{"compound": "gaseous BBrI2", "system": "name: bromodiiodoborane", "method": "ωB97M-V//ωB97X-D3(BJ)", "vertical ionization potential [eV]": 9.52}
{"compound": "gaseous SnCl3(NH2)", "system": "name: amidotrichlorotin", "method": "r2SCAN-D4//ωB97X-D3(BJ)", "remark": "not checked against measurements", "vertical ionization potential [eV]": 10.33, "adiabatic ionisation energy [eV]": 9.52, "EA_v [eV]": 0.73, "AEA [eV]": 2.16, "vertical electron detachment energy of the anion [eV]": 3.49}